Computed values

Formula; Space group; Case; Functional; Remark; Result
monoclinic YSeO3F; P2_1/m, monoclinic; -; r2SCAN; -; static permittivity 8
monoclinic Be3CdSe2Te2; C2, monoclinic; -; PBEsol; -; static permittivity 10
MoBr3; C2/m; -; HSE06; -; largest spin moment on one atom 2.503 μB
orthorhombic CsAuSe; Cmcm, orthorhombic; -; vdW-DF-C09; -; hole mass (harmonic mean over directions) 0.854 m_e
tetragonal Zn2SnS4; I-42m, tetragonal; -; PBEsol; -; volume 22 Å³/atom
In5AlP4Sb2; P3m1; -0.75% uniaxial strain along [1-100]; SevenNet-l3i5 (machine-learned potential); -; lowest optical phonon at the zone centre (negative if imaginary) 20.86 cm⁻¹
monoclinic TaNbPt2Pd8; C2/m, monoclinic; uniaxial [100] strain of +3%; HSE06; -; volume 15 Å³/atom
Y6C3Se2S; C2/m; at 4.5 GPa; HSE06; doubtful; calculated smallest direct gap 0.687 eV
Al2BP2As; I-4m2; -; PET-OMat-S (machine-learned potential); -; energy of formation -0.3 eV/atom
orthorhombic PdSnBi2; Cmmm, orthorhombic; -; PBEsol; without LO-TO splitting; top optical phonon 170 cm-1
rhombohedral InGa3N2As2; R3m, rhombohedral; -; r2SCAN; -; lowest optical phonon at the zone centre (negative if imaginary) 35.84 cm⁻¹
rhombohedral CaTlSCl; R3m, rhombohedral; -; DSH; -; calculated band gap 4.0 eV
monoclinic RuPSe; P2_1/c, monoclinic; pressurized to 9 GPa; HSE06; -; calculated band gap 1.0 eV
orthorhombic PdNi2AuSn2; Cmmm, orthorhombic; -; MACE-MPA-0 (machine-learned potential); -; volume 18 Å³/atom
tetragonal LaTaO4; I4_1/a, tetragonal; biaxial ε_∥ = +2.4%, (001) plane; PBEsol; -; lowest optical phonon at the zone centre (negative if imaginary) 72.66 cm⁻¹
tetragonal Mg2TeH2; I4/mmm, tetragonal; -; PBEsol+SOC; -; density of states within about 0.2 eV of the Fermi level 0.129 states/eV per atom
rhombohedral KFeO3; R3, rhombohedral; -; M05-2X; -; calculated band gap 4.6 eV
rhombohedral Cs4BeSb2; R-3m, rhombohedral; -; HSE06; -; "calculated smallest direct gap 1.781 eV; hole mass (harmonic mean over directions) 1.301 m_e; shear modulus (Hill average) 4.57 GPa; Young's modulus (Hill average) 12.05 GPa; elastic constant C11 18.08 GPa; elastic constant C12 8.45 GPa"
hexagonal AsTeF; P6_3mc, hexagonal; -; PBEsol; -; hole mass (harmonic mean over directions) 0.647 m_e
hexagonal ScTe; P6_3/mmc, hexagonal; pressurized to 1.5 GPa; r2SCAN; -; lowest optical phonon at the zone centre (negative if imaginary) 77.81 cm⁻¹
tetragonal GeSi9; I-4, tetragonal; -; r2SCAN; -; volume 20 Å³/atom
V3Si2Ge4; C2; -; r2SCAN; -; energy of formation -0.2 eV/atom
Ba2SrCaS4; P2/m; -; HSE06; -; volume 29 Å³/atom
trigonal ZrSn2S5Se; P3m1, trigonal; -; HSE06+D3(BJ); without LO-TO splitting; top optical phonon 370 cm-1